β-Si₃N₄ (0001) with surface densities of 6.0 nm⁻² for NH₂ and 6.0 nm⁻² for NH, surface N atom (bonded to 2 H and Si, and to Al of the adsorbate; donating 2 H bonds to N; 0.1 Å below the adsorbate-free surface's top heavy atom) beside intact adsorbed AlCl3, areal coverage of 0.67 per square nanometer by HSE06 ΔSCF on r²SCAN+rVV10 geometries (remark: its lab check passed, but had no case like this) => BE(N 1s) relative to E_vac of the surface prior to adsorption (single-line experimental calibration) 403.07 eV, N 1s binding energy shift relative to the substrate peak 2.64 eV
bare W(110), N atom (in C5H16NSi2; bonded to H and 2 Si, and to W of the surface) of reacted SiMe3(NHSiMe3) (split into C5H16NSi2 (on W) and CH3 (on W)), coverage 0.88 per nm² by r²SCAN ΔSCF on r²SCAN+rVV10 geometries (remark: its lab check passed, but had no case like this; other products may be lower) => N 1s XPS peak position on a Fermi-referenced binding-energy scale calibrated with one measured line 398.26 eV
clean Ru(0001), N atom (bonded to 2 C and Si, and to Ru of the surface) of intact adsorbed trimethyl(pyrrolidino)silane, areal coverage of 0.99 per square nanometer by RPBE ΔSCF on r²SCAN+rVV10 geometries (remark: its lab check passed, but had no case like this) => N 1s XPS peak position on a Fermi-referenced binding-energy scale calibrated with one measured line 399.06 eV
clean Rh(111), N atom (in NH2; bonded to 2 H, and to 2 Rh of the surface; one of 2 alike) of the adsorbed product of the step N2H4 → NH2* + NH2* (N2H4 dissociates at its N-N bond), areal coverage of 1.01 per square nanometer by RPBE ΔSCF on r²SCAN+rVV10 geometries (remark: the product may have lower forms) => N 1s XPS peak position on a Fermi-referenced binding-energy scale calibrated with one measured line 398.11 eV
hydroxylated monoclinic HfO₂(-111) surface (2.3 terminal OH/nm², 2.3 bridging OH/nm²), N atom (bonded to H, C and N; donating an H bond to O) of intact adsorbed 1,2,4-triazole, areal coverage of 0.76 per square nanometer by r²SCAN ΔSCF on r²SCAN+rVV10 geometries (remark: its lab check passed, but had no case like this) => BE(N 1s) relative to E_vac of the surface prior to adsorption (single-line experimental calibration) 406.54 eV
clean (001) face of TiSi₂ in the C54 structure, N atom (in H7NSi3; bonded to 3 Si, and to Ti of the surface) of reacted trisilylamine (split into H8NSi3 (on Si and Ti) and H (on Si and Ti)), areal coverage of 0.64 per square nanometer by RPBE ΔSCF on r²SCAN+rVV10 geometries (remark: its lab check passed, but had no case like this; the thin slab distorts; the surface is metastable, as it has a lower form; other products may be lower) => N 1s XPS peak position on a Fermi-referenced binding-energy scale calibrated with one measured line 397.71 eV
clean Cu(111), N atom (bonded to 2 H and N, and to Cu of the surface) of intact adsorbed Me2NNH2, areal coverage of 1.14 per square nanometer by RPBE ΔSCF on r²SCAN+rVV10 geometries (remark: its lab check passed, but had no case like this) => N 1s XPS peak position on a Fermi-referenced binding-energy scale calibrated with one measured line 400.75 eV
RuAl(110) (clean surface), N atom (bonded to 2 C and Al) of intact adsorbed Al(NMe2)3, areal coverage of 1.00 per square nanometer by PBEsol ΔSCF on r²SCAN+rVV10 geometries (remark: its lab check passed, but had no case like this) => N 1s XPS peak position on a Fermi-referenced binding-energy scale calibrated with one measured line 398.18 eV
dimerized Si(100) (2×1) fully covered by OH/H pairs, one per dimer, with the OH groups in line along one side of the row, N atom (in C2H6N; bonded to 2 C, and to Si of the surface) of reacted Sn(NMe2)4 (split into C6H19N3Sn (with H from the slab, on Si) and C2H6N (on Si)), areal coverage of 0.85 per square nanometer by r²SCAN ΔSCF on r²SCAN+rVV10 geometries (remark: its lab check passed, but had no case like this; other products may be lower) => BE(N 1s) relative to E_vac of the surface prior to adsorption (single-line experimental calibration) 402.96 eV
bare a-InGaZnO₄ surface, N atom (bonded to 2 H and N, and to Zn of the surface; donating an H bond to O; one of 2 alike) of intact adsorbed N2H4, areal coverage of 0.86 per square nanometer by HSE06 ΔSCF on r²SCAN+rVV10 geometries (remark: its lab check passed, but had no case like this; one small patch, and a learned potential made the glass) => BE(N 1s) relative to E_vac of the surface prior to adsorption (single-line experimental calibration) 407.69 eV
a-HfO₂-coated a-InGa₃Zn₂O₈, added N atom (bonded to 2 Ga at 1.86 to 1.88 Å, 1 Zn at 2.09 Å and 1 In at 2.16 Å; 6.2 Å into the amorphous InGa3Zn2O8 from the interface) at an O vacancy with added N (charge -1; 6.2 Å into the amorphous InGa3Zn2O8 from the interface) in a stack by r²SCAN ΔSCF on HSE06 geometries (remark: atoms' shifts narrowly missed their lab check; one small model of the interface; includes a wider rearrangement of the stack) => N 1s BE vs. amorphous InGa₃Zn₂O₈ VBM (calibrated to one measured line) 395.03 eV
pristine rutile TiO₂(110), N atom (in C2H6N; bonded to 2 C, and to Ti of the surface) of the adsorbed product of the step Hf(NMe2)4 → Hf(NMe2)3* + NMe2*, areal coverage of 0.87 per square nanometer by HSE06 ΔSCF on r²SCAN+rVV10 geometries (remark: its lab check passed, but had no case like this; the product may have lower forms) => BE(N 1s) relative to E_vac of the surface prior to adsorption (single-line experimental calibration) 403.63 eV